Calculated properties

Formula  Symmetry  System  Functional  ΔE_ads(H₂O) at the HSE06-D4 level [eV]
C16H12N2ClF  P-1  (001) surface  the study of adsorption in HSE06+D4 (starting from r2SCAN's structures)  -0.27